Computed values

compound, symmetry, system, functional, result, observed
In2GeGa2Te5, "Cm, no. 8", "aluminum substitutional on gallium (AlGa) (site 2 of 2), 1 out of 6", r2SCAN, unit-cell parameter a 7.426 Å; unit-cell edge length b 4.278 Å; c 17.69 Å; mean dopant-site bond length (CN = 6) 2.906 Å; relative change in mean atomic volume -0.447 %, -
CoSi, "P2_1/c, no. 14", "iridium substitutional on cobalt (IrCo), 1 out of 16", r2SCAN, unit-cell parameter a 4.336 Å; unit-cell edge length b 4.355 Å; c 5.180 Å; mean dopant-site bond length (CN = 13) 2.584 Å; relative change in mean atomic volume 2.030 %, -
Ga2ZnMgSr, "I-4m2, no. 119", -, r2SCAN, unit-cell parameter a 4.408 Å; c 11.26 Å, -
SnLa2CaO6, "R-3, no. 148", "tantalum substitutional on tin (TaSn), 1 out of 4", r2SCAN, unit-cell parameter a 5.976 Å; c 14.04 Å; mean dopant-site bond length (CN = 6) 2.046 Å; relative change in mean atomic volume -0.502 %, -
CaF2, Fm-3m, -, HSE06, unit-cell parameter a 5.468 Å; crystallographic density Dx 3.173 g/cm3; mean nearest-neighbour distance 2.368 Å; minimum distance between any two atoms 2.368 Å, "a = 5.451 Å, density = 3.18 g/cm³ (CaF2 type)"
AgZnGaTe3, Cm, -, r2SCAN, unit-cell parameter a 14.55 Å; unit-cell edge length b 4.356 Å; c 6.300 Å; angle β between the conventional lattice vectors a and c 115.6 deg, -
Nb5Ta6, "C2/m, no. 12", -, r2SCAN, unit-cell parameter a 13.67 Å; unit-cell edge length b 4.683 Å; c 7.175 Å, -
Al3InTe2S2, "Cm, no. 8", -, HSE06+D3, unit-cell parameter a 6.691 Å; unit-cell edge length b 3.865 Å; c 16.93 Å; crystallographic density Dx 3.906 g/cm3; mean nearest-neighbour distance 2.523 Å; mean bond length at the Al site for 4-fold coordination 2.502 Å, -
Mn2Ni9Sb, P4/mmm, "Sn substituting for Sb, 1 in 4", PBEsol, unit-cell parameter a 3.582 Å; c 10.61 Å; mean dopant-site bond length (CN = 12) 2.583 Å; relative change in mean atomic volume -0.054 %, -
SnTi3, "Pm-3m, no. 221", "vanadium substitutional on tin, 1 out of 8", r2SCAN, unit-cell parameter a 4.141 Å; mean dopant-site bond length (CN = 12) 2.820 Å; relative change in mean atomic volume -1.223 %, -
wurtzite InP, "P6_3mc, no. 186", "tantalum substitutional on indium (TaIn), 1 out of 18", HSE06, unit-cell parameter a 4.162 Å; c 6.822 Å; mean dopant-site bond length (CN = 4) 2.465 Å; relative change in mean atomic volume -0.375 %, -
NiRu3W4, "Fmmm, no. 69", -, r2SCAN, unit-cell parameter a 5.484 Å; unit-cell edge length b 5.495 Å; c 15.27 Å; crystallographic density Dx 15.84 g/cm3; mean nearest-neighbour distance 2.715 Å; mean bond length at the Ni site for 12-fold coordination 2.721 Å, -
La2Rh4Ga3Al, C222, -, r2SCAN, unit-cell parameter a 6.090 Å; unit-cell edge length b 6.095 Å; c 10.14 Å, -
gamma-TiAl, P4/mmm, "Ba substituting for Ti, 1 in 16", PBEsol, unit-cell parameter a 2.846 Å; c 4.055 Å; mean dopant-site bond length (CN = 12) 2.987 Å; relative change in mean atomic volume 4.095 %, -
TlFrCl3, -, "(110)-oriented film, roughly 8 angstroms thick", PBEsol, unit-cell parameter a 7.826 Å; unit-cell edge length b 11.07 Å; mean nearest-neighbour distance 2.803 Å; geometric thickness (center to center of the outermost atoms) 6.741 Å, -
InAgTe2, "I-42d, no. 122", "hafnium substitutional on silver (HfAg), 1 out of 10", r2SCAN, unit-cell parameter a 6.531 Å; c 12.99 Å; mean dopant-site bond length (CN = 4) 2.791 Å; relative change in mean atomic volume 1.610 %, -